Simulation summary

* Al1 In1 P1 Sb1 (P3m1), neutral P_Al center, vs. pure elements, 36 atoms/cell: r²SCAN (remark: doubtful) formation energy 2.31 eV
* CuZn2InSe4 (I-42m), neutral In vacancy, 32-atom cell, from the pure elements: PW91 (remark: doubtful: it includes the strain energy of another functional's geometry) formation energy 2.57 eV
* Hf1 Nb1 S4 (P3̄m1), neutral V_Nb center, vs. pure elements, 24 atoms/cell: optB88-vdW (remark: doubtful: it includes the strain energy of another functional's geometry) formation energy 4.67 eV
* ZrGeO4 (I41/a), neutral Ge-on-Zr antisite, 24-atom cell, from the pure elements: TPSS (remark: doubtful: it includes the strain energy of another functional's geometry) formation energy 7.65 eV
* Al4 P3 Sb1 (Cm), neutral V_Al center (site 4 of 4), vs. pure elements, 32 atoms/cell: LDA (remark: doubtful: it includes the strain energy of another functional's geometry) formation energy 4.69 eV
* Ga2Te5 (I4/m), neutral Ga vacancy, 28-atom cell, Te-rich: PBE+D3 (remark: doubtful: it includes the strain energy of another functional's geometry) formation energy 2.16 eV
* C5 Si4 Sn1 (I4̄), neutral V_Si center, vs. pure elements, 30 atoms/cell: SevenNet-l3i5+D3(BJ) (machine-learned potential) formation energy 7.17 eV
* Co1 Ni3 Si8 (Pm3̄m), neutral Co_Ni center, vs. pure elements, 24 atoms/cell: SevenNet-l3i5 (machine-learned potential) formation energy -0.59 eV
* Li1 Mg1 N1 (Pnma), neutral Hᵢ center, vs. pure elements, 24 atoms/cell: LAK (remark: doubtful: it includes the strain energy of another functional's geometry) formation energy 2.36 eV
* Ge1 Pd2 Pt2 Si3 (Pm), neutral V_Pd center (next to 2 Ge, 4 Pt and 4 Si), vs. pure elements, 32 atoms/cell: GGA-PBE formation energy 1.40 eV
* Hf1 N3 Zr2 (P3̄m1), neutral V_Hf center, vs. pure elements, 24 atoms/cell: PET-MAD-S 1.6 (machine-learned potential) formation energy 2.54 eV
* 2H-CuInO₂, neutral Inᵢ center, vs. pure elements, 32 atoms/cell: GGA-PBEsol formation energy 2.02 eV
* C1 Ge1 Si2 (R3m), neutral Fᵢ center, vs. pure elements, 28 atoms/cell: LDA formation energy -4.20 eV
* rutile-type RuO₂, neutral V_O center, supercell of 24 atoms, under ruthenium-rich conditions: PET-OMAD-S (machine-learned potential) formation energy 2.06 eV
* As3 H2 Na1 O9 (P1̄), neutral V_O center (site 4 of 9), vs. pure elements, 30 atoms/cell: SevenNet-l3i5+D3(BJ) (machine-learned potential) formation energy 2.69 eV
* AlIn3SbAs3 (R3m), neutral Sb-on-Al antisite, 32-atom cell, from the pure elements: GGA-PBEsol formation energy 1.80 eV